Simulation summary

compound & space group & theory & formation energy [eV/atom] \\
\hline
triclinic Co$_2$Ni$_5$V$_2$ & P$\bar{1}$ & DFT-r2SCAN & -0.07 \\
monoclinic C$_{16}$H$_8$O$_8$Th & C2/c & r²SCAN+rVV10 & -0.73 \\
monoclinic AgF$_6$InRb & C2 & DFT-r2SCAN & -2.35 \\
orthorhombic LaNi$_2$ScSi$_4$ & Amm2 & DFT-r2SCAN & -0.77 \\
monoclinic AsBiLa$_4$S$_2$ & P2/m & r²SCAN+rVV10 & -1.98 \\
Zn2V3O8 & P63mc & r²SCAN+U & -2.21 \\
K2SrBr2Cl2 & C2/m & r²SCAN+rVV10 & -2.34 \\
hexagonal AgAuCuMg$_3$Y$_3$ & P$\bar{6}$ & DFT-r2SCAN & -0.41 \\
monoclinic Ag$_2$CaF$_8$Ru & P2/m & DFT-r2SCAN & -2.25 \\
monoclinic Se$_3$Sn$_2$Tl$_2$ & C2/m & r²SCAN+rVV10 & -0.44 \\
monoclinic O$_3$SeTl & P2$_1$/c & DFT-r2SCAN & -0.85 \\
triclinic C$_5$K$_2$N$_8$O$_9$ & P$\bar{1}$ & DFT-r2SCAN & -0.24 \\
K2CdSnBr6 & R3 & r²SCAN+rVV10 & -1.33 \\
tetragonal AgH$_2$Rb & I$\bar{4}$2d & DFT-r2SCAN & -0.11 \\
monoclinic Cu$_3$F$_7$Na & C2/c & DFT-r2SCAN & -2.05 \\
BSeF & R3m & r²SCAN+rVV10 & -1.42 \\
Ta5Ga2Si & I4/mcm & DFT-r2SCAN & -0.44 \\
orthorhombic CuMgPt$_2$ & Cmmm & DFT-r2SCAN & -0.54 \\
monoclinic BiHgK$_2$O$_4$ & C2 & DFT-r2SCAN & -1.13 \\
monoclinic BiDy$_2$Na$_3$Te$_6$ & C2/m & r²SCAN+rVV10 & -1.25 \\
triclinic Cl$_7$KSb$_2$ & P$\bar{1}$ & r²SCAN+rVV10 & -1.35 \\
C13H10Cl2N2PtS & P-1 & r²SCAN+rVV10 & -0.01 \\
triclinic C$_7$H$_8$Cl$_3$N$_4$ORe & P$\bar{1}$ & r²SCAN+rVV10 & -0.24 \\
trigonal AgAuBi$_2$Sr$_2$ & P3m1 & r²SCAN+rVV10 & -0.77 \\